MgVN2 (R-3m), ferromagnetic by HISS -> net magnetization 0.25 μB per atom
TlPbBr3 (Pm-3m) by PET-OMAD-S (machine-learned potential) -> mean atomic volume 39.2 Å³ per atom